crystal, symmetry, system, theory, remark, result
Nb3ZrSe8, R-3m, -, rev-vdW-DF2, -, ΔHf -0.94 eV/atom
KCN5O2, Cc, -, HSE06 hybrid DFT, -, lattice parameter a 11.58 angstrom; b-axis lattice constant 5.207 angstrom; unit-cell edge length c 8.802 angstrom; volumetric mass density 1.924 g/cm3; mean nearest-neighbour distance 1.455 angstrom; β angle of the conventional unit cell 94.86 deg
NiPdK2H6, P-3m1, -, HSE06 hybrid DFT, doubtful, calculated E_gap 0.88 eV
Al7P2As3Sb2, R3m, -, r2SCAN meta-GGA, -, hole effective mass (harmonic mean over directions) 0.312 mₑ
VBiF6, R-3, in the BiCrF6 lattice, HSE06 hybrid DFT, -, mean nearest-neighbour distance 1.983 angstrom; average distance from the V site to its 6 nearest neighbors 1.942 angstrom
Si4CSn3, Pmm2, -1% (001) biaxial strain, r2SCAN meta-GGA, -, "mean density of states in a window of roughly ±0.2 eV centred on EF 0.123 states/eV per atom; strain energy Es 1.783 meV/atom; average in-plane normal stress (+ tensile, − compressive) -1.291 GPa"
WSi4C5, R3m, -, DFT (PBEsol), -, volumetric mass density 5.464 g/cm3; mean nearest-neighbour distance 1.899 angstrom; lattice parameter a 3.086 angstrom; unit-cell edge length c 39.38 angstrom; average distance from the W site to its 4 nearest neighbors 2.041 angstrom
Ni3RuY4, I4/mmm, -, DFT (PBEsol), -, ΔHf -0.34 eV/atom
TiZrCa2O6, P4/mmm, -, DFT (PBEsol), -, average volume per atom 12.6 Å³ per atom
ZrFeRh4, F-43m, -, r2SCAN meta-GGA, -, mean density of states in a window of roughly ±0.2 eV centred on EF 1.030 states/eV per atom; spin polarization near the Fermi level -43.51 %; maximum site-projected spin moment 3.478 μ_B
Al7CaSr2, P-4m2, -, HSE06 hybrid DFT, -, calculated E_gap 0.00 eV
NiZrSi2, Cmcm, -, HSE06 hybrid DFT, -, ΔHf -0.82 eV/atom